Nb2CN (P-6m2, No. 187), neutral Nb vacancy (next to 6 N), 32-atom cell, chemical potentials of the pure elements / PBEsol+D3(BJ)-ATM / E_form: 3.92 eV
BaPdP (barium palladium phosphide) (P-6m2, No. 187), neutral Ba vacancy, 24-atom cell, chemical potentials of the pure elements / HSE06 (remark: doubtful: it includes the strain energy of another functional's geometry) / E_form: 4.50 eV
Sc2Pd2Sn intermetallic (R-3m, No. 166), neutral Sn vacancy, 35-atom cell, chemical potentials of the pure elements / r2SCAN+D3(BJ)-ATM / E_form: 3.52 eV
MgPtPdAg (Pmmm), neutral Pt vacancy, 32-atom cell, from the pure elements / SevenNet-l3i5 (machine-learned potential) / E_form: 1.50 eV